DFT results

AlPd4Sr4 (P42/n) by DFT-r2SCAN -> Sr-site V_zz -6.66 ×10²¹ V/m², η of the EFG at Sr 0.28, unsigned quadrupole coupling constant (QCC) of Sr 49.1 MHz, highest Sr NQR frequency 8.14 MHz, Pd-site V_zz -6.73 ×10²¹ V/m², η of the EFG at Pd 0.70
TiPd14In (P4/mmm) by DFT-r2SCAN -> number of electrons in occupied 5p states per In atom 2.0, occupied In 5p band centre relative to E_F -3.88 eV
In2Pd4YSr (P-6m2) by DFT-r2SCAN -> interband contribution to ε_2 at 3 eV 7.3, interband contribution to ε_2 at 5 eV 4.6
Zn6Ti (R-3m) by DFT-r2SCAN -> density of electronic states at ε_F 0.48 per eV per atom